DFT-LDA predicts that a 2D slab of Hf2Sn2TeS3Se4 (remark: doubtful: it includes the strain energy of another functional's geometry) has a formation energy of -0.76 eV per atom.
SCAN predicts that PtIrPd2Ge2Si2 in Pm (remark: doubtful: it includes the strain energy of another functional's geometry) has a formation energy of -0.62 eV per atom.
DFT-LDA gives TaNbWSe4S2 in Cm (remark: doubtful: it includes the strain energy of another functional's geometry) a formation energy of -0.92 eV per atom.
WC predicts that Ni3Ga4 in C2/m (remark: doubtful: it includes the strain energy of another functional's geometry) has a formation energy of -0.31 eV per atom.
r²SCAN+SOC gives Sn3PbGe2Si2 in Fmm2 (remark: doubtful: it includes the strain energy of another functional's geometry) a formation energy of 0.18 eV per atom.
optB88-vdW predicts that HfSeTe in P3m1 (remark: doubtful: it includes the strain energy of another functional's geometry) has a formation energy of -1.16 eV per atom.
MACE-MPA-0 (machine-learned potential) predicts that HfGeSi2O8 in Pmmm has a formation energy of -2.59 eV per atom.
DFT-LDA predicts that TaSnSe4 in P2/m (remark: doubtful: it includes the strain energy of another functional's geometry) has a formation energy of -0.53 eV per atom.
DFT (PBEsol) gives ordered ScAs0.25P0.75 in Pm-3m a formation energy of -1.52 eV per atom.
DFT (PBE) gives NbTiCN in I-4m2 (remark: doubtful: it includes the strain energy of another functional's geometry) a formation energy of -1.21 eV per atom.
DFT (PBE) gives Na2TaNbO6 in R3 a formation energy of -2.60 eV per atom.
vdW-DF2 predicts that TiTa2Si6 in C222 (remark: doubtful: it includes the strain energy of another functional's geometry) has a formation energy of -0.08 eV per atom.
PET-OMat-S+D3(BJ) (machine-learned potential) gives ordered In0.5Ga0.5As in P3m1 a formation energy of -0.20 eV per atom.
SevenNet-l3i5 (machine-learned potential) predicts that Mo3TlTe3 in P63/m has a formation energy of -0.33 eV per atom.
DFT (PBE) gives Zn5S3Se2 in R3m (remark: doubtful: it includes the strain energy of another functional's geometry) a formation energy of -0.74 eV per atom.
DFT (PBE) gives ordered Ge2.5Si0.5C in P3m1 (remark: doubtful: it includes the strain energy of another functional's geometry) a formation energy of 0.52 eV per atom.
SevenNet-l3i5 (machine-learned potential) predicts that Sc6In2CN in Fm-3m has a formation energy of -0.92 eV per atom.
DFT (PBE) gives Hg2ZnTe2S in Cm a formation energy of -0.27 eV per atom.
MACE-MPA-0 (machine-learned potential) predicts that In2Al2PSb3 in Pmm2 has a formation energy of -0.18 eV per atom.
DFT (PBEsol) gives CuAu-I-type PtMn (remark: not the ground state; doubtful: two programs disagree under PBEsol) a formation energy of -0.20 eV per atom.
DFT-LDA predicts that ZrSnS2Se2 in P2/m (remark: doubtful: it includes the strain energy of another functional's geometry) has a formation energy of -0.98 eV per atom.
DFT (PBE) gives MnCoPb in P6_3/mmc a formation energy of 0.41 eV per atom.
DFT (PBEsol) gives MgZnGa4O8 in F-43m a formation energy of -2.07 eV per atom.
DFT (PBE) gives Y4NiPt3Sb4 in P-43m a formation energy of -1.13 eV per atom.
DFT (PBE) predicts that SnHfGeSiO8 in P2 has a formation energy of -2.23 eV per atom.
AM05 gives Ru9Hg3B2C in P-3m1 (remark: doubtful: it includes the strain energy of another functional's geometry) a formation energy of 0.18 eV per atom.
PBE+D3(BJ) gives In6Ga6S6TeSe5 in P31m a formation energy of -0.51 eV per atom.
DFT-LDA gives CdMgMoWO8 in P2 a formation energy of -2.42 eV per atom.
r2SCAN meta-GGA predicts that a sheet of W2MoTe4Se2 has a formation energy of -0.30 eV per atom.
PBE+D3(BJ) predicts that a 2D slab of SnSSe in P-3m1 (1 layer) has a formation energy of -0.35 eV per atom.
DFT-LDA predicts that fluorite-type SrCl2 in Fm-3m (remark: doubtful: it includes the strain energy of another functional's geometry) has a formation energy of -2.73 eV per atom. In the lab, SrCl2 (Fm-3m) shows a formation enthalpy of -828.4 kJ/mol, or -2.862 eV/atom (298 K).
WC predicts that GaAl3B2As4P2 in Cm (remark: doubtful: it includes the strain energy of another functional's geometry) has a formation energy of -0.19 eV per atom.